originally adsorbate-free (111) facet of bixbyite Y$_2$O$_3$ after an uptake of 6.2 HF per nm², 1.94 nm² cell
functional: r2SCAN+rVV10
remark: a rebuilt layer, which a real surface needn't reach; from a provisional projection
mean ICOHP in the unmodified structure for the back bonds to Y that remain intact when surface O binds 2 added H and is lifted: -4.77 eV
ICOHP_avg of retained O–Y back bonds following the modification step (lifted surface O coordinated by 2 introduced H): -2.27 eV